First-principles data

formula & symmetry & case & functional & remark & result \\
\hline
Tl₂SrO₂ & R3̄m, #166 & - & vdW-DF3-opt2 & - & hole mass (harmonic mean over directions) 0.657 m_e \\
ZnHgSe2 & Cm & - & r2SCAN & - & hole mass (harmonic mean over directions) 0.137 m_e; shear modulus (Hill average) 19.31 GPa; Young's modulus (Hill average) 51.97 GPa; energy of mixing from ZnSe and HgSe in the P63mc structure 21.70 meV/atom; Poisson's ratio (Hill average) 0.346; longitudinal speed of sound in a polycrystal 3.475 km/s \\
Sn3As2S6 & P-3 & - & PBEsol & - & hole mass (harmonic mean over directions) 0.215 m_e \\
BiSb₂GaSe₆ & Cm, #8 & - & r2SCAN+rVV10 & - & hole mass (harmonic mean over directions) 0.418 m_e \\
CaPS₃ & R3̄, #148 & freestanding sheet, 1L nanosheet & rVV10 & - & hole mass (harmonic mean over directions) 2.033 m_e \\
Zn₃STeSe & Cc, #9 & - & vdW-DF-cx & - & hole mass (harmonic mean over directions) 0.277 m_e \\
Bi₃K₄SbS₄Se₄ & Cm, #8 & - & r2SCAN & doubtful & hole mass (harmonic mean over directions) 1.386 m_e \\
CuSc₃O₆ & P1̄, #2 & - & r2SCAN & doubtful & hole mass (harmonic mean over directions) 1.270 m_e \\
Ga₄TeSe₂S & Pm, #6 & - & r2SCAN+D3(BJ) & - & hole mass (harmonic mean over directions) 0.347 m_e; shear modulus (Hill average) 15.99 GPa; Young's modulus (Hill average) 39.99 GPa; Poisson's ratio (Hill average) 0.251 \\
AcHO₂ & P2₁/m, #11 & - & PBEsol & doubtful & hole mass (harmonic mean over directions) 3.911 m_e \\
Cu4MoW3O14 & P1 & - & PBEsol & - & hole mass (harmonic mean over directions) 1.750 m_e; shear modulus (Hill average) 24.72 GPa; Young's modulus (Hill average) 66.89 GPa; highest zone-centre vibration of the computed cell 942.0 cm⁻¹; energy of mixing from Cu2Mo2O7 and Cu2W2O7 in the P-1 structure -2.571 meV/atom; Poisson's ratio (Hill average) 0.353 \\
Cd2SnSe2S2 & P1 & - & PBEsol & - & hole mass (harmonic mean over directions) 0.256 m_e; energy of mixing from Cd2SnSe4 and Cd2SnS4 in the I-4 structure 0.862 meV/atom \\
Mg₁₂S₁₀TeSe & C2, #5 & - & r2SCAN & doubtful & hole mass (harmonic mean over directions) 0.980 m_e \\
CdZnMg₂S₄ & Cm, #8 & - & HSE06 & - & hole mass (harmonic mean over directions) 0.657 m_e; energy of mixing from MgCdS2 and MgZnS2 in the Cm structure 2.679 meV/atom \\
ordered InP₀.₅Sb₀.₅ & I4̄2d, #122 & - & mBJ & - & hole mass (harmonic mean over directions) 0.149 m_e \\
PtPdFe₂Hf₄Sb₄ & I4̄, #82 & - & PBEsol & - & hole mass (harmonic mean over directions) 1.247 m_e; shear modulus (Hill average) 72.40 GPa; Young's modulus (Hill average) 187.2 GPa; highest zone-centre vibration of the computed cell 262.8 cm⁻¹; energy of mixing from Hf2FePtSb2 and Hf2FePdSb2 in the I-42d structure 0.140 meV/atom; Poisson's ratio (Hill average) 0.293 \\
Mg2PbSiP4 & I-4 & - & r2SCAN+D3(BJ) & - & hole mass (harmonic mean over directions) 0.352 m_e; energy of mixing from MgSiP2 and MgPbP2 in the I-42d structure 3.716 meV/atom \\
BiLi₂RbCl₆ & R3̄, #148 & - & BLYP+D3(BJ) & - & hole mass (harmonic mean over directions) 3.081 m_e \\
Ba₃AsPS₈ & P3m1, #156 & - & rSCAN & - & hole mass (harmonic mean over directions) 0.817 m_e; median energy of the optical transitions 6.661 eV \\
Al5InAs6 & P31m & - & LDA & - & hole mass (harmonic mean over directions) 0.243 m_e \\
Na₂RbSbO₄ & I222, #23 & - & PBEsol & doubtful & hole mass (harmonic mean over directions) 3.244 m_e \\
Cd2Hg2SiGeSe8 & C2 & - & PBEsol & - & hole mass (harmonic mean over directions) 0.235 m_e; shear modulus (Hill average) 17.87 GPa; Young's modulus (Hill average) 45.83 GPa; highest zone-centre vibration of the computed cell 416.8 cm⁻¹; energy of mixing from CdHgGeSe4 and CdHgSiSe4 in the I-4 structure 0.394 meV/atom; Poisson's ratio (Hill average) 0.282 \\
SiGe₃S₄Se₄ & P1, #1 & - & LDA & doubtful & hole mass (harmonic mean over directions) 1.783 m_e \\
lithium zinc phosphate & I4̄, #82 & - & optB88-vdW & - & hole mass (harmonic mean over directions) 3.056 m_e \\